O2Ru (#136), +3% biaxial strain parallel to (001) by GGA-PBEsol -> (ρλ)_c 10.15 10⁻¹⁶ Ω m², E_strain 22.49 meV atom⁻¹, average in-plane stress (tensile positive) 10.52 GPa